crystal & space group & case & functional & remark & result \\
\hline
NdY$_3$S$_6$ & P2$_1$/m & (100) facet, 10.3 Å thick film & MS0 & - & maximum site-projected spin moment 2.593 μ_B \\
ordered Ge$_{0.2}$Si$_{0.8}$O$_2$ & F222 & neutral Vac$_\text{O}$ (site 2 of 3), periodic cell with 30 atoms & DD-RSH-CAM & - & theoretical widest band gap in the vicinity of the Fermi level 9.870 eV; theoretical occupied-unoccupied gap 9.870 eV \\
IrSiTe & P2$_1$/c & - & DFT (r2SCAN) & - & volume per atom 19 Å^3/atom \\
Fe$_2$PtPdNi$_2$ & P4/mmm & - & DFT (r2SCAN) & - & volume per atom 13 Å^3/atom \\
Hf3SiO8 & Immm & - & SevenNet-l3i5 (machine-learned potential) & - & E$_{form}$ -3.2 eV atom⁻¹ \\
ordered In$_{0.5}$Ga$_{0.5}$S$_{0.5}$Se$_{0.5}$ & P3m1 & sheet, 1L nanosheet & r2SCAN+D3(BJ) & - & directional harmonic mean hole mass ⟨1/m$_h$*⟩⁻¹ 0.304 m_0 \\
In$_2$Ga$_4$Te$_5$Se & - & As$_\text{Te}$ (site 3 of 5) in a sheet, 1 out of 15 & r2SCAN+D4 & doubtful & net magnetic moment of the simulation cell (spin only) 0.500 μ_B; maximum site-projected spin moment 0.063 μ_B \\
AgCuHgGeTe4 & I-4 & neutral Te-on-Ge antisite, 32-atom cell, from the pure elements & r2SCAN+SOC & doubtful: it includes the strain energy of another functional's geometry & defect formation energy 1.4 eV \\
YZnGa$_3$ & I4mm & - & DFT-LDA & - & DOS within ~0.2 eV of E$_F$ 0.233 states/eV per atom \\
Rb$_2$K$_2$CdP$_2$ & R$\bar{3}$m & - & MACE-MPA-0 (machine-learned potential) & without LO-TO splitting & highest Γ-point phonon frequency 358 1/cm \\
NiVO$_4$ & Imma & - & r2SCAN+rVV10 & - & maximum site-projected spin moment 0.880 μ_B \\
HgSbP & P3m1 & - & DFT (PBEsol) & - & volume per atom 23 Å^3/atom \\
La2ScZn & P4mm & - & SevenNet-l3i5 (machine-learned potential) & without LO-TO splitting & highest Γ-point phonon frequency 182 1/cm \\
Sc$_5$NO$_5$ & C2/m & neutral Vac$_\text{O}$ (site 3 of 3), periodic cell with 33 atoms & hybrid DFT (HSE06) & - & DOS within ~0.4 eV of E$_F$ 0.217 states/eV per atom \\
monoclinic GaTe & C2/m & Hg$_\text{Ga}$ (site 1 of 3), 1 out of 18 & r2SCAN+D3(BJ) & doubtful & net magnetic moment of the simulation cell (spin only) 0.251 μ_B; maximum site-projected spin moment 0.031 μ_B \\
Li$_5$AlS$_4$ & P2$_1$/m & neutral Al$_\text{i}$, 40-atom supercell, referenced to the pure elements & r2SCAN+rVV10 & - & defect formation energy 4.9 eV \\